DFT results

| formula | case | theory | magnetic moment within the H's atomic spheres (at 2.13 fs) [μB] | magnetic moment within the H's atomic spheres (at 4.97 fs) [μB] | magnetic moment within the H's atomic spheres (at 9.29 fs) [μB] | magnetic moment within the H's atomic spheres (at 15.43 fs) [μB] | magnetic moment within the H's atomic spheres (at 23.41 fs) [μB] | magnetic moment within the H's atomic spheres (at 33.91 fs) [μB] |
|---|---|---|---|---|---|---|---|---|
| clean Si(100)-p(2×2) (buckled dimers) + 6.8 HF/nm² | recoil ejection of H from the surface, kick along the outward normal to the H atom, which has 1 H-Si bond to the surface and lies 1.88 Å below the highest atom, 1.18 nm² cell at 0 K, one trajectory after a recoil of 3.729 eV | r2SCAN molecular dynamics | 0.00 | 0.00 | 0.33 | 0.37 | 0.38 | 0.38 |